Within GGA-PBE, rhombohedral ordered Mg0.5Cd0.5SnO3 (R3, No. 146) (remark: without LO-TO splitting) is found to have a highest-frequency Γ mode without LO–TO splitting of 589 cm⁻¹.